Within PBEsol, the band of the wag of NH2 bonded to Ga (mixed with the Ga-N stretch of NH2 bonded to Ga; the lower in wavenumber of 2 such; one mode per cell) at the reacting site after the step N-H* + HfCl4 → N-HfCl3* + HCl on GaN(10-10) with NH2 and H coadsorbed one per site on all first-layer Ga and N atoms respectively (cell area 1.0 nm²) (remark: not checked against measurements; the product may have lower forms; less sure, as it couples to atoms that were held; rough, from few k-points) is found to have an infrared intensity (per cell, summed over both in-plane directions) of 80 km/mol. Within rev-vdW-DF2//r2SCAN+rVV10, the reaction O(surface) + 1/2 S2(g) → S(surface) + 1/2 O2(g) on initially bare α-quartz SiO2(0001), closed by siloxane bridges, after replacing 1.4 O per nm² by S (1.44 nm² cell) (remark: not checked against measurements) is found to have a mean reaction energy (from zero up to this coverage) of 3.21 eV. a single Co adatom at a B step (with a triangular microfacet) of Ru(0001) was studied in PBEsol (remark: the same calculation in r2SCAN+rVV10 missed its lab check on barriers), where its hopping barrier on the upper terrace equals 0.336 eV, its hopping barrier along the step's foot equals 0.539 eV, its barrier for descending the step by a hop, from its upper edge equals 0.641 eV, its Ehrlich-Schwoebel barrier by a hop (descent saddle less terrace saddle) equals 0.469 eV, its barrier for descending the step by exchange, from its upper edge equals 0.843 eV and its Ehrlich-Schwoebel barrier by exchange (descent saddle less terrace saddle) equals 0.671 eV. a single Y interstitial in a-C:H with 36% H content (ground-state site in each structural model, averaged over models) was studied in HSE06 on r2SCAN geometries (remark: not checked against measurements; the glass is a bond-switching model; charge or spin leaves the guest in some cells; inside a band), where its transition level above valence band (+2/+1) equals -0.40 eV. W(Hf) in ferroelectric orthorhombic HfO2 (net spin moment: 1 μB for charge +1, 2 μB for charge 0) was studied in HSE06 (remark: such energies were too low in their lab check), where its vertical emission energy if radiative (electron capture at charge +1) equals 1.70 eV, its vertical photoionization energy (electron release from charge 0) equals 3.60 eV, its vertical emission energy if radiative (hole capture at charge 0) equals 2.49 eV and its vertical photoionization energy (hole release from charge +1) equals 4.39 eV. Re(Al) in sapphire (Al2O3) (charge +2, spin 1, about C1 symmetry, nucleus: Al with 6 O at 1.81 to 2.05 Å, 2.9 Å from the atom with the most spin) was studied in DD-PBE0 on HSE06 geometries (remark: the isotropic part lacks core polarization), where its isotropic ²⁷Al hyperfine coupling a equals 8.24 MHz and its axial ²⁷Al hyperfine coupling b (A∥ = a + 2b) equals 0.95 MHz. Within HSE06-D3(BJ)//r2SCAN+rVV10, the etch step H2O2(g) → H2O (near the surface, with no covalent bond to it) + O (on the site's own Si and its neighbour Si), with the surface's Si-Si (the named bond) parted (the first reaction of H2O2 near the Si-Si chain bond of (*Si)(*SiH)2SiF) on slab of Si(110) whose top-layer atoms are each capped with one H (1.25 nm² surface cell) (remark: its k-points omit Γ, so the gap may be too wide) is found to have a calculated gap of the thin slab with its surface states (before the step) of 2.51 eV, a highest occupied level of the slab (before the step, relative to vacuum) of -5.70 eV, a lowest unoccupied level of the slab (before the step, relative to vacuum) of -3.18 eV, a calculated gap of the thin slab with its surface states (at the transition state) of 1.19 eV and a calculated gap of the thin slab with its surface states (with the products adsorbed) of 2.48 eV. Within rev-vdW-DF2//r2SCAN+rVV10, the ligand transfer F* + BCl3 → Cl* + BFCl2, which hands Cl to the added Hf atom (originally bonded to 6 F) on HfF4(100) with one added HfF4 unit (1.52 nm² cell) (remark: r2SCAN+rVV10 missed its lab check on barriers; a higher saddle may lie on the way; a more strongly bound state lies off this path) is found to have an overall barrier (largest rise from any state to a later one, desorption included) of 0.37 eV. NaCl-type AlN with 12.5% Mg and 12.5% Ge substitution on the cation sublattice (fully relaxed Al36Mg6Ge6N48 supercell, one special quasi-random structure) was studied in r2SCAN+rVV10, where its effective coordination number of N equals 5.9 and its mean bond length of N equals 2.036 Å. the reaction SiF* → F* + Si* on Si-terminated NbSi2(10-12) precovered with 13.7 Si per nm² (surface cell area 1.53 nm²) was studied in harmonic transition-state theory on RPBE//rev-vdW-DF2 (remark: the surface itself rearranges; the layer has a lower arrangement that the search missed), where its log10 of the forward rate constant in s⁻¹ (200 °C) equals 6.1, its log10 of the forward rate constant in s⁻¹ (300 °C) equals 7.2, its log10 of the forward rate constant in s⁻¹ (400 °C) equals 8.1 and its log10 of the backward rate constant in s⁻¹ (300 °C, per site at unit coverages) equals 4.3. Within HISS + transition-state theory with a kT/h prefactor, an O vacancy near the nitrided SiO2/4H-SiC interface (polar faces) (2.1 Å into the amorphous SiO2 from interface 1, the Si face, (0001), of 4H-SiC against nitrided SiO2, total charge 0, reaction: Si-Si + HF → Si-F + H-Si) (remark: one path at one site in one model; an end point may not be fully relaxed; not checked against measurements) is found to have a log10 of the zero-point-corrected forward rate per second (at 125 °C) of 1.3, a log10 of the zero-point-corrected forward rate per second (at 400 °C) of 6.3, a log10 of the zero-point-corrected reverse rate per second (at 125 °C) of -32.3 and a log10 of the zero-point-corrected reverse rate per second (at 400 °C) of -13.6. A Ga atom (bonded to 4 O; 3.45 Å from the defect) at interstitial H (charge -1; as a hydroxyl; nearest metals Zn at 2.3 Å, Zn at 2.5 Å, Zn at 2.8 Å, Zn at 3.0 Å and Zn at 3.4 Å) in non-crystalline Ga-Zn oxide of metal composition Ga:Zn = 1:5 was studied in r2SCAN (remark: such values missed their lab check; a learned potential made the glass; metals trap two of the electrons, and in HSE06 such forms are almost never as stable as charge +1; includes a lasting rearrangement of the glass; the sign means little, as η is near 1), where its quadrupole coupling C_Q of ⁷¹Ga equals -11.3 MHz and its field-gradient asymmetry η equals 0.94.